{"formula": "Cl-transfer step from adsorbed Mo(CH3)Cl2 to the Mo(110) surface, Mo(CH3)Cl2* → Mo(CH3)Cl* + Cl*", "xc": "harmonic transition-state theory on rev-vdW-DF2", "remark": "this method missed its lab check on barriers", "log10 of the forward rate constant in s⁻¹ (200 °C)": 11.7, "log10 of the forward rate constant in s⁻¹ (300 °C)": 11.9, "log10 of the forward rate constant in s⁻¹ (400 °C)": 12.1, "log10 of the backward rate constant in s⁻¹ (300 °C, per site at unit coverages)": 4.8}